Q: What does r²SCAN give for a free-standing (111) nanofilm (thickness 1.1 nm) of cubic Rh in #225 (5 atomic layers thick, top surface covered by an ordered fluorine overlayer at 8 atoms nm⁻², T = 300 K, current ∥ [1$\bar{2}$1]) (remark: not checked against measurements; for the clean film: magnetic here, unlike the bulk, perhaps spuriously; for the clean film: functionals differ widely on its moments)?
A: The ratio to the clean film's ballistic conductance (along the same crystal direction) is 0.856.